cubic Hg<sub>3</sub>PtCs in No. 221 by Ziman's formula (on r2SCAN's electron-phonon coupling, with PBEsol's spin-orbit correction) -> phonon-limited TCR at 300 K 0.337 % per K
monoclinic Zr<sub>2</sub>Hf<sub>2</sub>N<sub>3</sub> in No. 12 by Ziman's formula (on r2SCAN's electron-phonon coupling, with PBEsol's spin-orbit correction) -> phonon-limited TCR at 300 K 0.422 % per K
hexagonal HgTi<sub>2</sub>N in No. 194 by Ziman's formula (on r2SCAN's electron-phonon coupling, with PBEsol's spin-orbit correction) -> phonon-limited TCR at 300 K 0.412 % per K
orthorhombic IrVHf in No. 74 by Ziman's formula (on r2SCAN's electron-phonon coupling, with PBEsol's spin-orbit correction) -> phonon-limited TCR at 300 K 0.371 % per K
trigonal Ta<sub>2</sub>N (ditantalum nitride) in No. 164 by Ziman's formula (on r2SCAN's electron-phonon coupling, with PBEsol's spin-orbit correction) -> phonon-limited TCR at 300 K 0.391 % per K
HfOs in Pm-3m by Ziman's formula (on r2SCAN's electron-phonon coupling, with PBEsol's spin-orbit correction) -> phonon-limited TCR at 300 K 0.363 % per K
Sc2InSn3 in I41/amd by Ziman's formula (on r2SCAN's electron-phonon coupling, with PBEsol's spin-orbit correction) -> phonon-limited TCR at 300 K 0.353 % per K
orthorhombic ZrHfSb in No. 62 by Ziman's formula (on r2SCAN's electron-phonon coupling, with PBEsol's spin-orbit correction) -> phonon-limited TCR at 300 K 0.352 % per K